Crystal & Symmetry & Method & Result \\
\hline
C$_{10}$H$_7$Br$_5$O$_2$ & #9 & r2SCAN+rVV10 & Br 4p electron count per atom (filled states) 4.9; normalized first moment of the occupied Br 4p projected density of states about the VBM -2.38 eV \\
SrMgSn$_2$ & #62 & r²SCAN & Sn 5s electron count per atom (filled states) 1.6; E$_F$-referenced center of mass of the occupied Sn 5s partial DOS -7.78 eV; Sn 5p electron count per atom (filled states) 3.5; E$_F$-referenced center of mass of the occupied Sn 5p partial DOS -2.67 eV \\
Hf$_4$ZnAlC$_2$ & #187 & r²SCAN & C 2p electron count per atom (filled states) 3.3; E$_F$-referenced center of mass of the occupied C 2p partial DOS -3.42 eV \\
NbNiRu$_2$ & #123 & r²SCAN & Nb 4d electron count per atom (filled states) 4.1; E$_F$-referenced center of mass of the occupied Nb 4d partial DOS -3.07 eV; Ni 3d electron count per atom (filled states) 8.7; E$_F$-referenced center of mass of the occupied Ni 3d partial DOS -2.07 eV; Ru 4d electron count per atom (filled states) 7.3; E$_F$-referenced center of mass of the occupied Ru 4d partial DOS -2.77 eV \\
Ba$_3$Al$_2$PuO$_8$ & #164 & r2SCAN+U & Pu 5f electron count per atom (filled states) 4.8; normalized first moment of the occupied Pu 5f projected density of states about the VBM -1.35 eV; O 2p electron count per atom (filled states) 5.1; normalized first moment of the occupied O 2p projected density of states about the VBM -2.29 eV \\
SrIrPd$_2$Ga$_4$ & #166 & r²SCAN & Ga 4p electron count per atom (filled states) 2.2; E$_F$-referenced center of mass of the occupied Ga 4p partial DOS -3.48 eV \\
K2FeCl5·H2O & Pnma & r2SCAN+U & K 3p electron count per atom (filled states) 6.0; normalized first moment of the occupied K 3p projected density of states about the VBM -11.47 eV; Fe 3d electron count per atom (filled states) 5.7; normalized first moment of the occupied Fe 3d projected density of states about the VBM -5.71 eV; O 2p electron count per atom (filled states) 5.0; normalized first moment of the occupied O 2p projected density of states about the VBM -4.83 eV \\
CePd2Al2 & P4/nmm & r²SCAN & Ce 5d electron count per atom (filled states) 2.1; E$_F$-referenced center of mass of the occupied Ce 5d partial DOS -2.30 eV; Ce 4f electron count per atom (filled states) 1.1; E$_F$-referenced center of mass of the occupied Ce 4f partial DOS -0.39 eV; Pd 4d electron count per atom (filled states) 9.3; E$_F$-referenced center of mass of the occupied Pd 4d partial DOS -3.69 eV \\
Cs$_3$AgSe$_2$ & #167 & r2SCAN+rVV10 & Cs 5p electron count per atom (filled states) 6.0; normalized first moment of the occupied Cs 5p projected density of states about the VBM -8.39 eV; Ag 4d electron count per atom (filled states) 9.8; normalized first moment of the occupied Ag 4d projected density of states about the VBM -3.43 eV; Se 4p electron count per atom (filled states) 5.2; normalized first moment of the occupied Se 4p projected density of states about the VBM -0.80 eV \\
La2AgSbS5 & Cmc21 & r²SCAN & Ag 4d electron count per atom (filled states) 9.8; normalized first moment of the occupied Ag 4d projected density of states about the VBM -4.17 eV; La 5d electron count per atom (filled states) 1.7; La 4f electron count per atom (filled states) 0.2; normalized first moment of the occupied La 4f projected density of states about the VBM -2.18 eV; Sb 5s electron count per atom (filled states) 1.9 \\
ordered Ba$_{0.75}$Ca$_{0.25}$Zn & #123 & r²SCAN & Ba 5p electron count per atom (filled states) 6.0; E$_F$-referenced center of mass of the occupied Ba 5p partial DOS -14.07 eV; Zn 3d electron count per atom (filled states) 10; E$_F$-referenced center of mass of the occupied Zn 3d partial DOS -7.20 eV \\
Li$_2$WO$_3$(TeO$_3$) & #14 & r²SCAN & O 2p electron count per atom (filled states) 4.9; normalized first moment of the occupied O 2p projected density of states about the VBM -2.48 eV \\
LaPd$_2$Sn & #194 & r²SCAN & La 5d electron count per atom (filled states) 2.0; E$_F$-referenced center of mass of the occupied La 5d partial DOS -2.53 eV; La 4f electron count per atom (filled states) 0.2; E$_F$-referenced center of mass of the occupied La 4f partial DOS -2.20 eV; Pd 4d electron count per atom (filled states) 9.3; E$_F$-referenced center of mass of the occupied Pd 4d partial DOS -3.22 eV \\
Ba2U2O7 & Imma & r2SCAN+U & Ba 5p electron count per atom (filled states) 5.9; normalized first moment of the occupied Ba 5p projected density of states about the VBM -11.76 eV; U 6d electron count per atom (filled states) 1.6; normalized first moment of the occupied U 6d projected density of states about the VBM -3.96 eV; U 5f electron count per atom (filled states) 2.6; normalized first moment of the occupied U 5f projected density of states about the VBM -1.63 eV \\
BaTl$_4$ & #12 & r²SCAN & Ba 5p electron count per atom (filled states) 5.9; E$_F$-referenced center of mass of the occupied Ba 5p partial DOS -14.51 eV; Tl 6s electron count per atom (filled states) 1.5; E$_F$-referenced center of mass of the occupied Tl 6s partial DOS -6.26 eV; Tl 6p electron count per atom (filled states) 1.9; E$_F$-referenced center of mass of the occupied Tl 6p partial DOS -2.69 eV \\
GdPaMn$_4$Si$_4$ & #123 & r²SCAN & Gd 5d electron count per atom (filled states) 2.3; E$_F$-referenced center of mass of the occupied Gd 5d partial DOS -2.85 eV; Gd 4f electron count per atom (filled states) 7.1; E$_F$-referenced center of mass of the occupied Gd 4f partial DOS -5.16 eV; Pa 6d electron count per atom (filled states) 3.5; E$_F$-referenced center of mass of the occupied Pa 6d partial DOS -3.03 eV \\
CaMg$_2$Ni & #63 & r²SCAN & Ni 3d electron count per atom (filled states) 9.2; E$_F$-referenced center of mass of the occupied Ni 3d partial DOS -1.40 eV \\
K2ZnSi2O6 & C2221 & r²SCAN & O 2p electron count per atom (filled states) 5.2; normalized first moment of the occupied O 2p projected density of states about the VBM -2.44 eV \\
Mg2Pd2Al3 & C2/m & r²SCAN & Pd 4d electron count per atom (filled states) 9.4; E$_F$-referenced center of mass of the occupied Pd 4d partial DOS -4.12 eV; Al 3p electron count per atom (filled states) 2.6; E$_F$-referenced center of mass of the occupied Al 3p partial DOS -3.39 eV \\
LaGaSn$_2$ & #123 & r²SCAN & Ga 4p electron count per atom (filled states) 1.7; E$_F$-referenced center of mass of the occupied Ga 4p partial DOS -2.65 eV; Sn 5s electron count per atom (filled states) 1.4; E$_F$-referenced center of mass of the occupied Sn 5s partial DOS -7.01 eV; Sn 5p electron count per atom (filled states) 2.4; E$_F$-referenced center of mass of the occupied Sn 5p partial DOS -2.61 eV \\
C30H30CoF6N6O2 & P-1 & r2SCAN+rVV10 & C 2p electron count per atom (filled states) 2.5; normalized first moment of the occupied C 2p projected density of states about the VBM -6.20 eV; O 2p electron count per atom (filled states) 4.7; normalized first moment of the occupied O 2p projected density of states about the VBM -4.80 eV; F 2p electron count per atom (filled states) 5.0; normalized first moment of the occupied F 2p projected density of states about the VBM -7.59 eV \\
ScZrGa & I4mm & r²SCAN & Sc 3d electron count per atom (filled states) 1.8; E$_F$-referenced center of mass of the occupied Sc 3d partial DOS -1.29 eV; Zr 4d electron count per atom (filled states) 3.1; E$_F$-referenced center of mass of the occupied Zr 4d partial DOS -1.42 eV; Ga 4s electron count per atom (filled states) 1.2; E$_F$-referenced center of mass of the occupied Ga 4s partial DOS -6.57 eV \\
Cu$_4$O(AsO$_4$)$_2$ & #62 & r2SCAN+U & O 2p electron count per atom (filled states) 5.1; normalized first moment of the occupied O 2p projected density of states about the VBM -3.08 eV \\
LiAcIr$_2$Ga$_2$ & #164 & r²SCAN & Ga 4s electron count per atom (filled states) 1.2; E$_F$-referenced center of mass of the occupied Ga 4s partial DOS -6.89 eV; Ga 4p electron count per atom (filled states) 2.1; E$_F$-referenced center of mass of the occupied Ga 4p partial DOS -3.38 eV \\